Calculated properties

With PBEsol, we obtain for Sc₆As₂PSb₃ (C2/m, No. 12) a ρ of 5.208 g/cc, an average nearest-neighbour interatomic distance of 2.724 Å, a lattice parameter along the a axis of 6.766 Å, a length of lattice vector b of 11.71 Å, a c-axis length of 6.939 Å and a ∠(a, c) of the conventional cell of 109.0 degrees.